| Compound | Symmetry | Case | Functional | Remark | Result |
|---|---|---|---|---|---|
| one additional F atom incorporated in an amorphous Ir45Ta55 matrix | - | single cell, bottleneck of the minimum-barrier percolating pathway, d(Ta) = 2.03, 2.12, 2.15, 2.40 Å, no zero-point correction | PBEsol on rescaled r2SCAN geometries | not checked against measurements; a site's energy may be too low, if the glass itself settled; a most stable site has a host atom moved to another place, and a lower one may have been missed; for H in metallic glasses such barriers are mostly above the measured ones; a learned potential made the glass | activation energy for diffusion 2.08 eV |
| amorphous oxide of In and Ga in the atomic ratio 1:5 | - | O atom (neighbours Ga at 1.84 Å (which has 4 O), Ga at 1.89 Å (3 O), In at 2.48 Å (6 O); 2.78 Å from the defect) at interstitial H (charge -1; as H on metal; nearest metals Ga at 1.6 Å, Ga at 2.9 Å, In at 3.4 Å, In at 3.4 Å and Ga at 3.5 Å) | HSE06 on r2SCAN geometries | such values missed their lab check; a learned potential made the glass; usually not the lowest form at this charge | nuclear quadrupole coupling constant C_Q of ¹⁷O 5.49 MHz; electric-field-gradient (EFG) asymmetry η 0.36 |
| isolated Mo adatom on strained Pt(111) (in-plane εxx = εyy = −3%) | - | - | transition-state theory on r2SCAN+rVV10 | not checked against measurements; functionals disagree on its spin | site-to-site jump frequency per path along the easiest direction at 25 °C 2.2e+10 s⁻¹; site-to-site jump frequency per path along the easiest direction at 100 °C 5.7e+10 s⁻¹ |
| gas-phase reaction MoCl4(NCMe)2 + H2 → MoHCl3(NCMe)2 + HCl | - | NCMe: acetonitrile | PBE0-D3(BJ) | not checked against measurements | entropy of reaction, ΔS_rxn (T = 298 K, P = 1 bar) 42 J/(mol K) |
| β-Si3N4 | P63/m | Os on Si's site, charge +2, spin 1, about Cs symmetry, nucleus: N with 2 Si at 1.80 Å and 1 Os at 1.89 Å, 1.89 Å from the atom with the most spin | HSE06 | the ground state is unsure | nitrogen-14 hyperfine interaction tensor eigenvalue closest to zero -1.93 MHz; principal component of A(¹⁴N) with the second-largest magnitude -4.21 MHz; largest-magnitude principal component of the nitrogen-14 hyperfine interaction 14.8 MHz; core-polarization correction to the ¹⁴N Fermi-contact hyperfine coupling -6.60 MHz |
| Tb-substituted m-phase ZrO2 (P21/c) with a Tb cation fraction of 18.8% and a compensating O-vacancy fraction of 4.69% | - | zero external stress, random alloy modelled by one Zr26Tb6O61 SQS | r2SCAN | not checked against measurements | mean electronic dielectric constant 4.63 |
| elementary step SiHOC(CH3)(CHC(CH3)(O))* → SiOC(CH3)(CHC(CH3)(O))* + H* over the Co/Si-terminated CoSi2(110) slab | - | - | optB88-vdW//rev-vdW-DF2 | the same calculation in rev-vdW-DF2 missed its lab check | activation energy (Ea) relative to the adsorbed reactant state 0.50 eV |
| amorphous SiO2 with a surface OH density of 4.1 nm⁻² | - | band of the twist of CH2 bonded to C and O (one mode per cell) at the reacting site after the step O-H* + SiMe3(OEt) → O-SiMe2(OEt)* + CH4, supercell cross-section 1.5 nm² | r2SCAN+rVV10 | one small patch, and a learned potential made the glass; the product may have lower forms | relative weight of the specified vibration in the band 79 % |
| Nb2N | P-31m, #162 | germanium in an interstitial position | PBEsol on r2SCAN geometries | not checked against measurements; a lower, disordered structure isn't counted; it pushes an atom of N off its site | solution energy of Ge relative to bulk Ge 4.12 eV |
| Al3Zr | I4/mmm, #139 | aluminum vacancy paired with oxygen in an interstitial position, V_Al on Wyckoff 4e, D0_23-type | RPBE + defect scattering theory | not checked against measurements | direction-averaged residual resistivity per atomic percent in the dilute limit 52.9 μΩ cm per at.% |
| NbAl3 | I4/mmm, #139 | ruthenium replacing aluminum, lowest-energy inequivalent site | PBEsol on r2SCAN geometries | not checked against measurements | defect formation energy of dissolved Ru, chemical potentials fixed by bulk Ru and bulk Al 1.22 eV |
| HfZrO4 | Pc | Ga on Hf's site next to a vacancy of O, polar orthorhombic phase, Hf and Zr in alternate (001) planes, charge -2, spin 1/2, on the O site with 2 Hf and 1 Zr at a mean 2.11 Å, about C1 symmetry | r2SCAN on HSE06 geometries | - | spin population summed over all Ga atoms 0.24 electrons; spin population summed over all Hf atoms 0.14 electrons; spin population summed over all O atoms 0.31 electrons; spin population summed over all Zr atoms 0.32 electrons |
| WF adsorbate on a tetragonal WSi2(112) slab with Si termination and a pre-existing O adlayer of 9.6 atoms nm⁻² | - | cell cross-section 1.24 nm^2 | r2SCAN+rVV10//rev-vdW-DF2 | the same calculation in rev-vdW-DF2 missed its lab check on clean surfaces; the surface itself rearranges; the layer rearranges into a lower form than its reference; an adsorbed state may be short-lived; the search may have missed a lower arrangement of the layer; may include a further rebuilding of the surface | formation energy w.r.t. W(s) + HF(g) + H2(g) -0.49 eV; shift in adsorption energy vs. the clean surface (positive if weaker) 0.42 eV |
| ZnF2(110) | - | ligand transfer F* + Hacac → acac* + HF, which hands acac to a top Zn atom (originally bonded to 5 F), 1.65 nm² cell | transition-state theory on RPBE//r2SCAN+rVV10 | r2SCAN+rVV10 missed its lab check on barriers; a lower path may exist; the products lie above the transition state | log10 of the unimolecular rate constant in s⁻¹ at 150 °C, adsorbed state to transition state 1.8; log10 of the unimolecular rate constant in s⁻¹ at 250 °C, adsorbed state to transition state 4.0 |
| TiAl | P4/mmm, #123 | freestanding [001]-oriented nanowire, 1.27 nm in diameter,, hkl referred to the four-atom cell, 32 atoms/period (Al16Ti16) | r2SCAN | this method missed its lab check on elements' work functions; magnetic here, unlike the bulk, perhaps spuriously | Φ 3.77 eV |
| an O vacancy with 2 N in place of 2 O beside it near the interface of amorphous ZrO2 on amorphous Al2O3 | - | 0.1 Å into the amorphous Al2O3 from interface 1 | HSE06 | one site in one model; involves a charge at which two N have bonded as N2 or its anion; a nearby site is lower; a lower state of another sort isn't counted; the defect moves or rebonds away from this site; includes a wider rearrangement of the stack; this method missed its lab check | (+2/0) charge transition level above the VBM of amorphous ZrO2 3.09 eV |